Crystal & Symmetry & Theory & HSE06 migration energy for vacancy-mediated Li diffusion along the most favorable pathway [eV] \\
\hline
VFeLiO$_{4}$ & Cmcm, No. 63 & a search for hops corrected in HSE06 (with a learned potential, which alone relaxed some or all structures) & 1.36 \\